Eu2BiSb2 (space group Immm) / MACE-MPA-0 (machine-learned potential) / G_H: 22.65 GPa / E_VRH: 57.98 GPa / Poisson's ratio (Hill): 0.280 / longitudinal acoustic velocity (polycrystalline average): 3.074 km/s / polycrystalline transverse sound velocity: 1.700 km/s / θ_D from elastic constants: 177.5 K
CsRb2YI6 (space group R3) / SOGGA / G_H: 2.64 GPa / E_VRH: 7.22 GPa / elastic constant C11: 15.23 GPa / elastic constant C12: 10.56 GPa / elastic constant C13: 7.50 GPa
AlGa2TlAs4 (space group I-42m) / PET-OMAD-S (machine-learned potential) / G_H: 29.66 GPa / E_VRH: 76.21 GPa / elastic constant C11: 83.77 GPa / elastic constant C12: 45.69 GPa / elastic constant C13: 46.59 GPa / elastic constant C33: 85.97 GPa
Cu2ZnIn2Se5 (space group Cm) / DFT-PBEsol / G_H: 23.61 GPa / E_VRH: 62.98 GPa / Γ-point frequency of the computational cell's topmost phonon branch: 229.6 cm^-1 / Poisson's ratio (Hill): 0.334 / longitudinal acoustic velocity (polycrystalline average): 4.067 km/s / polycrystalline transverse sound velocity: 2.033 km/s